According to transition-state theory on r²SCAN+rVV10, the reaction [C4H12NSi]* + Ru(tmm)(CO)3 → [C4H12NSi]Ru(tmm)(CO)2* + CO (Ru(tmm)(CO)3 = tricarbonyl(trimethylenemethane)ruthenium) at a full inhibitor layer of bis(dimethylamino)dimethylsilane (bound by SiMe2(NMe2)2 + H* → SiC4H12N* + C2H7N; 1.8 per nm²), less one molecule per cell, on amorphous Al₂O₃ film surface with an areal OH density of 7.2/nm² (1.11 nm² cell, gas at 10 Pa) (remark: not checked against measurements; an unconfirmed saddle; one patch of a glass that a learned potential made; the slab has a lower form; with estimated vibrations) has a log10(ν / s⁻¹) of the reaction out of the adsorbed state at 250 °C of 13.4 and a base-10 logarithm of the unimolecular rate constant from the adsorbed state in s⁻¹ at 250 °C of -6.2. At the transition-state theory on r²SCAN+rVV10 level, the reaction MoOF4 → MoOF3* + F* at a full inhibitor layer of acetic acid (bound by AcOH + NH2* → C2H3O2* + NH3; 4.3 per nm²) on amorphous Si₃N₄ with surface densities of 4.3 NH₂ and 4.3 NH per nm² (1.16 nm² cell, gas at 10 Pa) (remark: not checked against measurements; from a constrained structure, not a true saddle; its edge-sharing tetrahedra may be unusually reactive; one patch of a glass that a learned potential made; the slab has a lower form; the true top may be higher; with estimated vibrations) shows a log10(ν / s⁻¹) of the reaction out of the adsorbed state at 400 °C of 11.6 and a base-10 logarithm of the unimolecular rate constant from the adsorbed state in s⁻¹ at 400 °C of 3.1. At the transition-state theory on r²SCAN+rVV10 level, the reaction Ru(dmbd)(CO)3 → Ru(dmbd)(CO)3* (between the inhibitors; Ru(dmbd)(CO)3 = tricarbonyl(2,3-dimethylbutadiene)ruthenium) at a full inhibitor layer of ethanol (bound by EtOH → C2H5O* + ½ H2; 5.7 per nm²), less one molecule per cell, on clean (0001) facet of Ru (1.57 nm² cell, gas at 10 Pa) (remark: not checked against measurements; from a constrained structure, not a true saddle; the inhibitors move aside, over an unknown barrier; the top may be a constrained point on the way into the layer; with estimated vibrations) shows a log10(ν / s⁻¹) of the reaction out of the adsorbed state at 250 °C of 12.1 and a base-10 logarithm of the unimolecular rate constant from the adsorbed state in s⁻¹ at 250 °C of 1.2. According to transition-state theory on r²SCAN+rVV10, the reaction [C5H7O2]* + Hf(OtBu)4 → OtBu* + [C5H7O2]Hf(OtBu)3* (Hf(OtBu)4 = tetrakis(tert-butoxo)hafnium) at a full inhibitor layer of acetylacetone (enol) (bound by Hacac → C5H7O2* + ½ H2; 2.7 per nm²) on clean (110) facet of W (1.48 nm² cell, gas at 10 Pa) (remark: not checked against measurements; from a constrained structure, not a true saddle; with estimated vibrations) has a log10(ν / s⁻¹) of the reaction out of the adsorbed state at 250 °C of 9.7 and a base-10 logarithm of the unimolecular rate constant from the adsorbed state in s⁻¹ at 250 °C of -41.7. According to transition-state theory on r²SCAN+rVV10, the reaction O-[C4H12NSi]* + Hf(MeCp)2Me2 → O-Hf(MeCp)2Me* + [C4H12NSi]Me (Hf(MeCp)2Me2 = dimethylbis(methylcyclopentadienyl)hafnium) at a full inhibitor layer of bis(dimethylamino)dimethylsilane (bound by SiMe2(NMe2)2 + H* → SiC4H12N* + C2H7N; 2.1 per nm²) on amorphous SiO₂ film surface with an areal OH density of 4.1/nm² (1.45 nm² cell, gas at 10 Pa) (remark: not checked against measurements; a higher saddle may lie on the way; from a constrained structure, not a true saddle; one patch of a glass that a learned potential made; the slab has a lower form; with estimated vibrations) has a log10(ν / s⁻¹) of the reaction out of the adsorbed state at 250 °C of 11.5 and a base-10 logarithm of the unimolecular rate constant from the adsorbed state in s⁻¹ at 250 °C of -15.3. At the transition-state theory on r²SCAN+rVV10 level, the reaction RuCpEt(CO)2 → Ru(C5H5)Et(CO)* + CO* (RuCpEt(CO)2 = dicarbonyl(cyclopentadienyl)(ethyl)ruthenium) on bare Mo(110) (1.12 nm² cell, gas at 10 Pa) (remark: this method missed its lab check on sticking probabilities) shows a log10(ν / s⁻¹) of the reaction out of the adsorbed state at 250 °C of 13.3 and a base-10 logarithm of the unimolecular rate constant from the adsorbed state in s⁻¹ at 250 °C of 12.0. At the transition-state theory on r²SCAN+rVV10 level, the reaction Ru(PhEt)(Et-chd) → Ru(PhEt)* + Et-chd* (Ru(PhEt)(Et-chd) = (1-ethyl-1,4-cyclohexadiene)(ethylbenzene)ruthenium) at a full inhibitor layer of butanethiol (bound by BuSH → C4H9S* + ½ H2; 5.6 per nm²) on bare TiN(100) (1.78 nm² cell, gas at 10 Pa) (remark: not checked against measurements; from a constrained structure, not a true saddle; its electronic state is in doubt; the inhibitors move aside, over an unknown barrier; the reference layer relaxed to a lower form; with estimated vibrations) shows a log10(ν / s⁻¹) of the reaction out of the adsorbed state at 250 °C of 13.9 and a base-10 logarithm of the unimolecular rate constant from the adsorbed state in s⁻¹ at 250 °C of -67.3. At the transition-state theory on r²SCAN+rVV10 level, the reaction O-H* + MoO2Cl2 → O-MoOCl2(OH)* on amorphous HfO₂ film surface with an areal OH density of 6.7/nm² (1.19 nm² cell, gas at 10 Pa) (remark: this method missed its lab check on sticking probabilities; a higher saddle may lie on the way; one patch of a glass that a learned potential made; with estimated vibrations) shows a log10(ν / s⁻¹) of the reaction out of the adsorbed state at 250 °C of 13.4 and a base-10 logarithm of the unimolecular rate constant from the adsorbed state in s⁻¹ at 250 °C of 9.3.